First-principles data

Compound, Space group, System, Theory, Calculated VBM–CBM gap [eV]
(110)-oriented Ca3LaGe2 surface, Pmc2_1, 12.7 Å thick, HISS, 0.00
SrPtIn, -, "(001)-oriented slab, ≈14-Å-thick layer with the outermost Pt substituted by Ni, indices in the ordered crystal's lattice basis", hybrid DFT (HSE06), 0.00